Calculated properties

KCNSe (P21/c), (010) surface, 7.5 Å film | BEEF-vdW (remark: doubtful: it includes the strain energy of another functional's geometry) | surface formation energy: 0.2 J m-2